BaNiCuSb2 (space group I-4m2) | r²SCAN | states at the Fermi level per eV per atom of its element (Ba 5d) 0.31 | states at the Fermi level per eV per atom of its element (Ni 3d) 0.58 | states at the Fermi level per eV per atom of its element (Cu 3d) 0.11 | states at the Fermi level per eV per atom of its element (Sb 5s) 0.022 | states at the Fermi level per eV per atom of its element (Sb 5p) 0.35
Ta-Nb-Cr-Ru compound TaNbCrRu (space group F$\bar{4}$3m, No. 216) | r²SCAN | states at the Fermi level per eV per atom of its element (Ta 5d) 0.17 | states at the Fermi level per eV per atom of its element (Nb 4d) 0.22 | states at the Fermi level per eV per atom of its element (Cr 3d) 0.46 | states at the Fermi level per eV per atom of its element (Ru 4d) 0.14
Sc-Zr-Fe-Co compound ScZrFeCo (space group F$\bar{4}$3m, No. 216) | r²SCAN | states at the Fermi level per eV per atom of its element (Sc 3d) 0.19 | states at the Fermi level per eV per atom of its element (Zr 4d) 0.27 | states at the Fermi level per eV per atom of its element (Fe 3d) 0.38 | states at the Fermi level per eV per atom of its element (Co 3d) 0.12
scandium rhodium tin boride (Sc$_2$Rh$_5$SnB$_2$) (space group P4/mbm, No. 127) | r²SCAN | states at the Fermi level per eV per atom of its element (Sc 3d) 0.21 | states at the Fermi level per eV per atom of its element (Rh 4d) 0.20 | states at the Fermi level per eV per atom of its element (Sn 5s) 0.036 | states at the Fermi level per eV per atom of its element (Sn 5p) 0.097 | states at the Fermi level per eV per atom of its element (B 2p) 0.11
strontium titanium ruthenium oxide (Sr$_2$TiRuO$_6$) (space group P4/mmm, No. 123) | r²SCAN | states at the Fermi level per eV per atom of its element (Sr 4d) 0.012 | states at the Fermi level per eV per atom of its element (Ti 3d) 0.040 | states at the Fermi level per eV per atom of its element (Ru 4d) 0.77 | states at the Fermi level per eV per atom of its element (O 2p) 0.056
Y3CoSn3 (space group C2/m) | r²SCAN | states at the Fermi level per eV per atom of its element (Y 4d) 0.73 | states at the Fermi level per eV per atom of its element (Co 3d) 0.69 | states at the Fermi level per eV per atom of its element (Sn 5s) 0.016 | states at the Fermi level per eV per atom of its element (Sn 5p) 0.26
gold tin silicide (Au$_5$SnSi) (space group P4/mmm, No. 123) | r²SCAN | states at the Fermi level per eV per atom of its element (Au 5d) 0.10 | states at the Fermi level per eV per atom of its element (Sn 5s) 0.21 | states at the Fermi level per eV per atom of its element (Sn 5p) 0.43 | states at the Fermi level per eV per atom of its element (Si 3p) 0.36
Y2AgAu4Al3 (space group P-4m2) | r²SCAN | states at the Fermi level per eV per atom of its element (Y 4d) 1.11 | states at the Fermi level per eV per atom of its element (Ag 4d) 0.081 | states at the Fermi level per eV per atom of its element (Au 5d) 0.11 | states at the Fermi level per eV per atom of its element (Al 3p) 0.63